Compound & Space group & System & observed & Functional & Remark & Result \\
\hline
Cu1.5P0.5O & Pn-3m & random alloy & - & DFT (r2SCAN) & The cell didn't keep the structure that is given, since its atoms moved up to 2.7 Å from their sites and it was strained by 6%, so its values are those of a distorted form & cell volume per atom 13.6 A^3/atom \\
Ag2 Hf1 Te3 (40-1) surface & C2/m & top layer Te, then a half layer of Ag and Te, from the bulk band edges & - & hybrid DFT (HSE06) & - & conduction band minimum below the vacuum level 4.09 eV \\
Au1 Ca1 Mg2 (001) surface & Cmcm & top layer Mg, then CaAu & - & DFT (r2SCAN) & - & vacuum work function 3.29 eV \\
Co1 F8 Y2 (11-1) surface & C2/m & top layer F, then YF, F and F & - & r2SCAN+U & - & displacement of surface fluorine atoms away from the middle of the slab -0.23 angstrom \\
(NH4)3Ga2(PO4)3 & C2/c & (110) surface, ending in HO over HO and N2H2P, from the bulk band edges & - & DFT (r2SCAN) & - & ionization energy 6.68 eV \\
Cu2HgO4 & I41/a & Hg on Cu's site, in equilibrium with the phases into which the crystal would decompose & - & r2SCAN with HSE06 band edges & - & formation energy (E_F = E_g/2) 1.25 eV \\
Bi1 O2 Zr2 (103) surface & I4/mmm & top layer O, then Zr & - & DFT (r2SCAN) & - & vacuum work function 3.52 eV \\
Ag2 F8 Zn3 & C2/m & sulfur incorporated on the fluorine sublattice, site 4i at 0.1 0 0.67 & - & r2SCAN with HSE06 band edges & further charges may be stable & no. of unpaired e⁻ (charge 0) 1; no. of unpaired e⁻ (charge -1) 0.00 \\
B1 aluminium nitride & - & magnesium incorporated on the aluminum sublattice & AlN (wurtzite, P63mc): defect level above the valence band 0.51 eV (for Mg, acceptor) & hybrid DFT (HSE06) & - & E(0/−) - E_VBM 0.05 eV; E_CBM - E(0/−) 6.00 eV \\
Cd2SiAs4 & Pnma & Se on As's site, site 4c at 0.1 0.25 0.96 & - & r2SCAN with HSE06 band edges & further charges may be stable & E(+/0) - E_VBM 0.76 eV; E_CBM - E(+/0) 0.02 eV \\
Lu2SiO5 (lutetium orthosilicate) & P21/c & neutral vacant silicon site, Si-rich & - & DFT (r2SCAN) & - & defect formation energy 12.88 eV \\
15R-zinc(II) sulfide & R3m & zinc-on-sulfur antisite, site 3a at 0 0 0.32 & - & r2SCAN with HSE06 band edges & further charges may be stable & photoluminescence linewidth at 300 K for recombination of a conduction-band electron with the defect in charge state +2 0.45 eV \\
Al10 Ca1 Ru2 (111) surface & Cmcm & top layer a half layer of Ru, then Al & - & DFT (r2SCAN) & - & half the trace of the surface stress tensor (tensile positive) 1.4 N/m \\
Cu2CdSnTeSe3 & Cm & (110) surface, ending in half a plane of Te over Cd & - & r2SCAN+rVV10 & - & vacuum work function 5.01 eV \\
CaZn(CO3)2 & R-3 & - & - & DFT (r2SCAN) & - & minimum carbon–oxygen bond distance d_min 1.29 angstrom; minimum zinc–oxygen bond distance d_min 2.10 angstrom; minimum calcium–oxygen bond distance d_min 2.36 angstrom \\
brannerite-type ZnV2O6 & C2/m & O vacancy, site 4i at 0.31 0 0.43 & - & r2SCAN with HSE06 band edges & further charges may be stable & no. of unpaired e⁻ (charge +2) 0.00; no. of unpaired e⁻ (charge +1) 1 \\
Ge1 S1 Se1 & P21/c & selenium-on-germanium antisite & - & DD-RSH-CAM & further charges may be stable & E(2+/0) - E_VBM 1.17 eV; E_CBM - E(2+/0) 2.03 eV \\
Co1 F4 Li1 (001) surface & P21/c & top layer F, then F and LiCo, from the bulk band edges & - & r2SCAN+U & - & conduction band minimum below the vacuum level 6.53 eV \\
inverse spinel magnesium gallium oxide & Imma & zinc incorporated on the gallium sublattice, site 4e at 0 0.25 0.63 & - & r2SCAN with HSE06 band edges & further charges may be stable & ZPL energy for electron capture by the 0 charge state 3.02 eV; relaxation energy for electron capture in charge state 0 1.15 eV; ⟨ħω⟩ (e⁻ capture, initial q = 0) 60 meV; lower bound to the Huang-Rhys S factor for electron capture at a centre in charge state 0 19.4; classical barrier for nonradiative electron capture in the 0 charge state 0.76 eV; emission maximum assuming radiative electron capture by a center of charge 0 1.87 eV \\
Mn1 Si1 Ta1 (11-21) surface & P-62m & top layer MnSi, then Ta & - & DFT (r2SCAN) & - & vacuum work function 4.42 eV \\
O1 P1 Y1 Zn1 & R-3m & oxygen-on-phosphorus antisite, in the growth that favours it most & - & r2SCAN with HSE06 band edges & further charges may be stable & formation energy (E_F = E_g/2) 1.16 eV \\
diamond cubic elemental silicon & - & carbon-arsenic pair (C_i–As_Si) & - & DFT (r2SCAN) & at or just beyond a band edge in HSE06 & E(2+/+) - E_VBM -0.26 eV \\
LaRu2As2 & I4/mmm & (001) surface, ending in half a plane of La over As & - & DFT (r2SCAN) & - & vacuum work function 2.19 eV \\
Sr2ZnS3 & Pnma & S on Zn's site & - & r2SCAN with HSE06 band edges & further charges may be stable & no. of unpaired e⁻ (charge +2) 0.00; no. of unpaired e⁻ (charge 0) 0.00; no. of unpaired e⁻ (charge -1) 1; no. of unpaired e⁻ (charge -2) 0.00 \\